DFT results

| Crystal | Case | Theory | Remark | Result |
|---|---|---|---|---|
| slab model of the monoclinic ZrO2 (-111) surface (P21/c, free-standing, 6 cation layers) | 2×1 cell with bare faces: 1 Si substituted for Zr, 89 Å² cell, dopant layer = outermost cation layer | one-shot HSE06 on r²SCAN+rVV10 orbitals and geometries | not checked against measurements | energy of solution of silicon from α-cristobalite, releasing monoclinic ZrO2 0.850 eV per Si |
| slab model of the monoclinic Hf0.5Zr0.5O2 (-111) surface (P21/c, free-standing, 6 cation layers) | Hf and Zr in alternate planes, with 2 H2O taken up on each face, doped with 1 Si for Hf per 44 Å² cell, dopants in the second cation layer at the face with the higher vacuum level before doping | r²SCAN on r²SCAN+rVV10 geometries | not checked against measurements | energy of solution of silicon from α-cristobalite, releasing monoclinic HfO2 1.787 eV per Si |